Simulation summary

Q: What does rev-vdW-DF2 on r2SCAN+rVV10 geometries give for the reaction Ta-N + NH3 → Ta-NH2 + H-N of one molecule with one Ta-N bond in amorphous Ta3N5 (mean over 3 typical bonds) (remark: the same calculation in r2SCAN+rVV10 missed its lab check on reaction energies; a learned potential made the glass; the search is unsure in glasses with a metal; at some sites the attacked bond doesn't fully break; at some sites the search may have missed a lower form)?
A: The energy of the product minus that of the free molecule plus the empty glass is 1.36 eV.

Q: What does r2SCAN give for Na incorporated on the In sublattice in bixbyite indium oxide (charge 0, C2 symmetry, atom: the defect's Na, with 6 O as neighbours)?
A: The ω_E (stiffest axis, all other atoms clamped) is 319 cm^-1, the middle principal Einstein frequency of the atom with the rest of the lattice held fixed is 298 cm^-1 and the Einstein-oscillator wavenumber ν̃_E for one atom vibrating along its axis of smallest force constant in an otherwise rigid lattice is 244 cm^-1.

Q: What does r2SCAN+rVV10 give for a C atom (bonded to N and 2 C; one of 2 alike) of intact adsorbed benzotriazole on CoSi₂(111) (bare, Si-Co-Si termination) (coverage 0.91 per nm²)?
A: The carbon–nitrogen bond length is 1.37 Å, the length of the shortest carbon–carbon bond is 1.39 Å, the maximum bond distance r_max(C–C) is 1.41 Å and the height along the surface normal, measured from the adsorbate-free slab's topmost heavy atom is 3.0 Å.

Q: What does PBEsol on HSE06 geometries give for W on Hf's site in HfO2 in Pca21 (charge -2, spin 1, about C1 symmetry, nucleus: Hf with 7 O at 2.06 to 2.21 Å, 3.45 Å from the atom with the most spin) (remark: this charge is never the stable one; the electron may be partly the host's own)?
A: The atomic spin population (Voronoi partitioning) is 0.006 electrons.

Q: What does RPBE give for Sb_5 on W(110)-(2×1)-O (0.5 ML, threefold hollow sites) (lowest form found, unreacted with the surface) (remark: the same calculation in r2SCAN+rVV10 missed its lab check; a larger cell may hold a lower, longer shape; the flat form isn't level)?
A: The E_(N−1) + E_1 − E_N (adsorbed clusters and isolated adatom) is -0.20 eV.

Task: estimate the PBE0-D3(BJ)//ωB97X-D3(BJ) result for the gas-phase dissociative ionization e⁻ + CoCp(C4H6) → CoCp + 1,3-C4H6⁺ + 2 e⁻ (ligand: butadiene) (remark: not checked against measurements).
Answer: thermochemical threshold E_th(0 K) 11.00 eV

Q: What does r2SCAN+rVV10 give for HfO₂ (polar orthorhombic Pca2₁) doped with Sc on 12.5% of the cation sublattice and charge-balanced by vacancies on 3.12% of O sites ((001) film at 0% biaxial strain, one quasi-random Hf28Sc4O62 cell) (remark: not checked against measurements)?
A: The mean static dielectric constant at fixed strain is 21.4, the ε_zz^S (static, z along the film normal) is 23.8, the mean electronic dielectric constant is 4.67, the static relative permittivity ε_r along the long axis a at constant strain is 19.0, the low-frequency dielectric constant along [010], clamped cell is 21.4 and the static dielectric constant parallel to the polarization axis c at constant strain is 23.8.

Task: estimate the r2SCAN+rVV10 result for a bilayer of BiTeI (Te-Bi-I from the bottom) in AbC BaC stacking (sites lettered from the bottom, anions in capitals) (remark: not checked against measurements).
Answer: energy difference relative to the AbC AcB stacking configuration -1.50 meV per unit cell, ΔV (top vacuum − bottom vacuum) -820.2 mV and sheet density of electrons donated by the lower layer to the upper layer 1.79 ×10¹² cm⁻²

Q: What does r2SCAN+rVV10 give for the reaction N2H4(g) → N2H3* + H* (dissociative adsorption; N2H3 goes to the Al adatom and H to the N rest atom) at an adatom and the nearest rest atom (bare Al and bare N) on clean AlN(000-1)-(2×2) with Al adatoms (1.00 nm² cell)?
A: The Bader charge on the reacting Al atom in the transition state is 2.43 e and the Bader charge on the reacting H atom in the transition state is 0.47 e.

Q: What does r2SCAN on HSE06 geometries give for a defect pair of O incorporated on the As sublattice and Sn incorporated on the Ga sublattice in zinc-blende gallium arsenide in F-43m, no. 216 (charge +1, spin 1/2, about C3v symmetry, nucleus: Ga with 4 As at 2.45 to 2.46 Å, 8.11 Å from the atom with the most spin, mean of 3 alike) (remark: this charge is never the stable one)?
A: The atomic spin population (Voronoi partitioning) is 0.006 electrons.

Task: estimate the r2SCAN+rVV10 result for antipolar orthorhombic (Pbca) Hf0.75Zr0.25O2 with Sc on 6.25% of the cation sites and compensating vacancies on 1.56% of the O sites (stress-free, one quasi-random Hf23Zr7Sc2O63 cell).
Answer: effective coordination number around O 3.4 and mean bond length of oxygen atoms 2.132 Å

Q: What does LC-ωPBE-D3(BJ)/SMD//B3LYP-D4 give for the aqueous oxidation of the Ge-Si bond of GeH(SiH3)2-SiH3 (a cluster model of SiGe) by H2SO5 (3 further explicit waters, etchant at 1 mol/L, its parts already together, one-step oxidation) (remark: this method missed its lab check)?
A: The ΔG of the reactant complex vs. separated reactants (25 °C) is 35.1 kJ/mol, the ΔG‡ relative to separated reactants for Ge-O bond formation, Si-O bond formation, Ge-Si bond breaking, O-O bond breaking and H transfer, 25 °C is 151.2 kJ/mol and the G_rel of the product complex (25 °C, reference: infinitely separated reactants) is -411.6 kJ/mol.